Pd6Ag2B [Fm-3m, no. 225] by DFT (r2SCAN) => formation energy -0.19 eV/atom
RuGe [P6/mmm, no. 191], using the FeGe cell parameters by DFT (r2SCAN) => bulk modulus 301 GPa
PuIn [P4/mmm, no. 123] by DFT-PBEsol => volume 23.9 Å³/atom
CoNiInSb [Pmma, no. 51], under biaxial strain of +1.5% in the (100) plane by DFT (LDA) => volume 16.3 Å³/atom